DFT results

Calculations on trigonal Sb$_{3}$AlN$_{3}$P (P3m1, #156) with MN15-L yield a D(E) averaged from about 0.2 eV below to about 0.2 eV above E$_{F}$ of 0.120 states/eV per atom.
Calculations on rhombohedral ordered Ba$_{0.5}$Sr$_{0.5}$Te (R-3m, #166) with optB86b-vdW yield a calculated E$_{g}$^dir of 2.122 eV.
Calculations on Sr2PdPtO6 (P312) with rMS-RPBEl yield an E$_{form}$ of -1.42 eV atom⁻¹.
Calculations on monoclinic Y$_{6}$AlCr$_{2}$N$_{3}$ (C2/m, #12) with DFT-HSE06 (remark: not the ground state) yield a calculated band gap of 0.00 eV.
Calculations on SnHfNb2S8 (P2/m) with HSE03 yield a calculated band gap of 0.00 eV.
Calculations on monoclinic HfPdSi (C2/m, #12) with DFT (LDA) (remark: doubtful: it includes the strain energy of another functional's geometry) yield an E − E(Pnma) of 92.92 meV atom⁻¹.
Calculations on SnMn2S6 (P-3m1) (on the lattice of TiMn2S6) with DFT-HSE06 yield a largest local spin magnetic moment μ$_{spin}$ of 3.413 μ_B.
With DFT-PBEsol, we obtain for tetragonal Ga$_{3}$P$_{2}$As (P-4m2, #115) an average volume per atom of 20.9 Å^3/atom.